V_O near the amorphous-Al2O3/SnO(001) interface, 2.8 Å from interface 2 on the SnO side, site with 4 Sn neighbors
functional: HSE06+D3(BJ)
remark: one site in one model; one charge is only metastable; this method missed its lab check
vertical transition level relative to the valence band maximum of SnO, q = +1 → 0: 0.44 eV
ionic relaxation energy in charge state 0 after a vertical transition from charge state +1: 0.44 eV
vertical transition level relative to the valence band maximum of SnO, q = 0 → +1: -0.36 eV
ionic relaxation energy in charge state +1 after a vertical transition from charge state 0: 0.36 eV
configuration coordinate displacement ΔQ for the +1/0 transition: 4.2 amu^½ Å